According to r²SCAN+rVV10, Ba₂IrGa in R3m has a bulk modulus K of 21 GPa. At the r²SCAN level, RbLaO₂ in R3̄m shows a bulk modulus K of 71 GPa. According to r²SCAN, Ti5NbC3 in C2/m has a bulk modulus K of 202 GPa. At the r²SCAN level, TiFe₂P₂ in P3̄m1 shows a bulk modulus K of 120 GPa. According to r²SCAN, Pd₂Ge in P4/nmm has a bulk modulus K of 160 GPa. According to r²SCAN, ordered YMg₀.₅Zn₀.₅ in P4/mmm has a bulk modulus K of 51 GPa. According to r²SCAN, ternary skutterudite Rh₂Ge₃Se₃ in R3̄ has a bulk modulus K of 110 GPa. At the r²SCAN level, NiCu₇ in Fm3̄m shows a bulk modulus K of 172 GPa. According to r²SCAN, LaScGe in P4/nmm has a bulk modulus K of 63 GPa. According to r²SCAN, MgMn2Se4 in Fd-3m has a bulk modulus K of 61 GPa. According to r²SCAN, Fe₂Al₃ in I4/mmm has a bulk modulus K of 124 GPa. At the r²SCAN level, La₂Pt₃InSi₄ in P4̄m2 shows a bulk modulus K of 134 GPa.